First-principles data

Within ωB97M-V/SMD//B3LYP-D4, the aqueous cleavage of the Si-As bond of SiH2(OH)-AsH2 (a cluster model of arsenic-doped silicon) by acid hydrolysis with H3O⁺ (3 additional explicit water molecules, 1 M etchant, associative mechanism) (remark: this method missed its lab check; the vibrations don't confirm a saddle; probably too high, as the hydronium must stay beside the bond) is found to have a third-transition-state electronic energy ΔE measured from the isolated reactants (Si–As bond scission accompanied by H transfer) of -1.7 kJ mol⁻¹.